| Crystal | System | Theory | Remark | Result |
|---|---|---|---|---|
| cleavage of H from cyclo[CH₂CH₂CH₂CH₂CH₂]*, yielding cyclo[CH₂CH₂CH₂CH₂CH]* and H*, on the (101) facet of Al/Cu-terminated θ-CuAl₂ | - | RPBE//rev-vdW-DF2 | not checked against measurements | reaction energy (each species adsorbed separately) 0.50 eV |
| step in which adsorbed cyclo[CH₂CH₂CH₂CH₂CH₂CH₂] gives up H to the Mo/Si-terminated MoSi₂(110) surface of tetragonal MoSi₂, leaving cyclo[CH₂CH₂CH₂CH₂CH₂CH]* | - | rev-vdW-DF2 | not checked against measurements | reaction energy (each species adsorbed separately) 0.41 eV |
| the reaction SiBr2Cl* → SiBr2* + Cl* on Si-terminated HfSi(210) (axes b < c < a) | - | rev-vdW-DF2 | not checked against measurements | reaction energy (each species adsorbed separately) -0.39 eV |
| clean bixbyite In₂O₃(111) | ligand transfer O* + SOF2 → O-SOF* + F*, which hands F to a top In atom (originally bonded to 5 O), 1.78 nm² supercell | rev-vdW-DF2//r2SCAN+rVV10 | not checked against measurements | reaction energy (from the separated reactants to the product) -0.48 eV |
| hydrogen abstraction from H₂O* by hfac* yielding OH* and Hhfac* on the (100) face of iridium | Hhfac: hexafluoroacetylacetone (enol), hfac: hexafluoroacetylacetonate | RPBE//rev-vdW-DF2 | not checked against measurements | reaction energy (each species adsorbed separately) -0.09 eV |
| Rh–C₂H₄ bond cleavage in adsorbed Rh(C₂H₄), giving Rh* + C₂H₄*, on Rh(100) | - | RPBE//rev-vdW-DF2 | this method puts whole depositions too far uphill | reaction energy (each species adsorbed separately) 0.33 eV |
| uncovered monoclinic WO₃ (001) | etch step HF(g) → F (on 1 W) + H (on 1 O) (HF splitting its H-F bond, starting over W and O), 1.08 nm² supercell | RPBE//r2SCAN+rVV10 | not checked against measurements; the product is barely a minimum | reaction energy (from the separated reactants to the product) 0.13 eV |
| CH₃CCH(ads) → CH₂CCH(ads) + H(ads) on Al/Cu-terminated η2-CuAl(001) in the b < c < a axis setting | - | optB88-vdW//rev-vdW-DF2 | not checked against measurements | reaction energy (each species adsorbed separately) 0.25 eV |